Computed values

At the r2SCAN meta-GGA level, a Co_{Cu} center (next to 3 Au, 5 In and 6 Ni) in Ni5AuCu2In4 [P3m1] (1-in-6 replacement) (remark: doubtful) shows a net magnetic moment of the simulation cell (spin only) of 2.544 μB.